Simulation summary

Cl atom loss from gaseous ZrClBr₂ to form ZrBr₂ / B2GP-PLYP-D3(BJ)//ωB97X-D3(BJ) (remark: not checked against measurements) / BDE(0 K) 5.26 eV
the gas-phase dissociation MoO2Cl(OtBu) → MoO2Cl + OtBu / PBE0-D3(BJ)//ωB97X-D3(BJ) (remark: not checked against measurements) / BDE(0 K) 4.28 eV
Cl atom loss from gaseous MoH₂Cl₂ to form MoH₂Cl / B2GP-PLYP-D3(BJ)//ωB97X-D3(BJ) (remark: not checked against measurements) / BDE(0 K) 4.03 eV
gas-phase dissociation SnCp2 → SnCp + Cp / B2GP-PLYP-D3(BJ)//ωB97X-D3(BJ) (remark: not checked against measurements) / BDE(0 K) 2.89 eV
H atom loss from gaseous H₂S to form SH / r2SCAN-D4//ωB97X-D3(BJ) (remark: not checked against measurements) / BDE(0 K) 3.77 eV
gas-phase dissociation PH2(tBu) → PH2 + tBu / PBE0-D3(BJ)//ωB97X-D3(BJ) (remark: not checked against measurements) / BDE(0 K) 2.60 eV
Br atom loss from gaseous BFBr to form BF / B2GP-PLYP-D3(BJ)//ωB97X-D3(BJ) (remark: not checked against measurements) / BDE(0 K) 2.12 eV
reaction RuI₂(CO)(g) → RuI₂(g) + CO(g) / r2SCAN-D4//ωB97X-D3(BJ) (remark: not checked against measurements) / BDE(0 K) 1.97 eV
the gas-phase dissociation Mo(O)H → MoO + H / PBE0-D3(BJ)//ωB97X-D3(BJ) (remark: not checked against measurements) / BDE(0 K) 2.83 eV
gas-phase dissociation RuMeF2 → RuF2 + CH3 / B2GP-PLYP-D3(BJ)//ωB97X-D3(BJ) (remark: not checked against measurements) / BDE(0 K) 1.96 eV
gas-phase dissociation Ta(O)Me3 → TaMe3 + O / PBE0-D3(BJ)//ωB97X-D3(BJ) (remark: not checked against measurements; a ground state's spin is unsure) / BDE(0 K) 8.52 eV
Cl atom loss from gaseous SbHCl to form SbH / r2SCAN-D4//ωB97X-D3(BJ) (remark: not checked against measurements) / BDE(0 K) 3.17 eV